First-principles data

Ta4Al2C3 [P-3m1], (0001) surface
functional: DFT-r2SCAN
surface energy: 1.69 J/m2

orthorhombic Y12RbGe10Te2 (010) [Cmmm]
functional: DFT-r2SCAN
surface energy: 0.19 J/m2

monoclinic Sc2Ca7O10 (11-2) [C2/m]
functional: DFT-r2SCAN
surface energy: 0.79 J/m2

triclinic Be8Ge8P15N (011) [P1]
functional: DFT-r2SCAN
remark: may be polar
surface energy: 1.18 J/m2

rhombohedral WZr15O9N16 (3-1-21) [R3]
functional: DFT-PBEsol
remark: may be polar
surface energy: 1.77 J/m2

columbite Nb2NiO6 (211)
functional: r2SCAN+U
surface energy: 1.08 J/m2

orthorhombic NbZr2Ge2 (010) [Cmmm]
functional: DFT-r2SCAN
surface energy: 1.18 J/m2

triclinic NaSn6Ge24MoTe32 (001) [P1]
functional: r2SCAN+rVV10
surface energy: 0.37 J/m2